Hf0.5Zr0.5O2/SiO2/Si(001), O atom (bonded to 1 Si at 1.65 Å, 1 Hf at 2.14 Å and 1 Zr at 2.25 Å; 2.8 Å from the defect's centre; 0.8 Å into the amorphous SiO2 from the SiO2/Hf0.5Zr0.5O2 interface nearest the channel's lower face) at an O vacancy (charge 0; 0.1 Å into the amorphous SiO2 from the SiO2/Hf0.5Zr0.5O2 interface nearest the channel's lower face) in a stack by HSE06 ΔSCF (remark: atoms' shifts narrowly missed their lab check; one small model of the interface) => O 1s core-level shift relative to the same atom in the defect-free structure 0.01 eV
amorphous indium-gallium oxide (1:2 In:Ga), O atom (neighbours Ga at 1.82 Å (which has 4 O), In at 2.21 Å (7 O), In at 2.22 Å (5 O); 2.97 Å from the defect) at an O vacancy (charge 0; the missing O was bonded to 1 In and 2 Ga; nearest metals In at 1.7 Å, Ga at 1.8 Å, Ga at 2.8 Å, Ga at 3.1 Å and In at 3.3 Å) by r²SCAN ΔSCF (remark: not checked against measurements; a learned potential made the glass; includes a lasting rearrangement of the glass) => oxygen 1s core-level binding energy minus its mean value in the film without defects -0.83 eV